| crystal | symmetry | case | method | remark | result |
|---|---|---|---|---|---|
| GaGe2Sb | No. 122 | (110) slab, 4.2-Å-thick slab | DFT-r2SCAN | - | ionisation energy 4.81 eV |
| Ta2PdS6 | C2/m | Br substituting for S (site 2 of 3), 1 in 18 | HSE06+D3(BJ) | - | substitution energy E_sub 0.53 eV |
| Sc-Au-Ag compound ScAuAg | No. 129 | (100) slab, 8.8-Å-thick slab | DFT-PBEsol | - | density of states within about 0.2 eV of the Fermi energy 0.597 states/eV per atom |
| Hf3MnN | Cmcm | neutral Hf vacancy (site 1 of 2), 30-atom cell | DFT (LDA) | - | density of states within about 0.4 eV of the Fermi energy 0.933 states/eV per atom; spin polarization near the Fermi level -9.26 %; M_tot per cell 3.632 μB; maximum site-projected spin moment 1.262 μB |
| yttrium scandium oxide Y3ScO6 | No. 148 | K_Sc defect (site 1 of 2), 1 out of 4 | DFT-PBEsol | - | substitution energy E_sub 10.90 eV |
| Al2Ga3P4Sb | No. 44 | Ga_Al^{×} defect (next to 2 P and 2 Sb), supercell of 50 atoms | DFT-HSE06 | - | theoretical largest gap near EF 1.472 eV; theoretical energy separation between the highest filled and lowest empty states 1.472 eV |
| potassium samarium fluoride KSmF4 | No. 62 | (001) slab, 7.7-Å-thick slab | DFT-PBEsol | - | average distance from each atom to its closest neighbor 2.338 Å; separation of the film's two opposite outermost atomic planes 5.793 Å; minimum nearest-neighbour distance 2.226 Å |
| copper zinc tungsten oxide CuZn2WO6 | No. 1 | V_O^{×} defect (site 1 of 6), supercell of 30 atoms | PBE0 | - | M_tot per cell 1 μB; maximum site-projected spin moment 0.755 μB |
| CaScCuS3 | Cmcm | Sr substituting for Sc, 1 in 6 | r2SCAN+rVV10 | - | substitution energy E_sub 1.71 eV |
| nickel indium antimonide Ni6InSb | No. 123 | Sb_Ni^{×} defect (next to 8 Ni and 4 Sb), supercell of 32 atoms | DFT-PBEsol | doubtful: the average over energy may be far from the value at the Fermi level itself, and can even change the other way | density of states within about 0.4 eV of the Fermi energy 0.653 states/eV per atom |
| iron aluminum silicide Fe6AlSi5 | No. 71 | (001) slab, 11.7-Å-thick slab | PET-OMat-S (machine-learned potential) | - | surface energy 1.89 J/m^2 |
| BaCaPb4 | Pnma | - | DFT-r2SCAN | - | V/N 33.9 Å³/atom |